## calcium nickel carbide (CaNiC) (No. 131)
DFT-r2SCAN results
crystallographic density D_x: 3.89 g/cc
cohesive energy: 4.83 eV/atom

## Sr₃Al₈ intermetallic (No. 71), Nᵢ
DFT-r2SCAN results
remark: in a cell of 22 atoms
binding energy (BE) of one additional N atom: 1.52 eV
lattice volume expansion due to a single nitrogen interstitial: -13.1 Å^3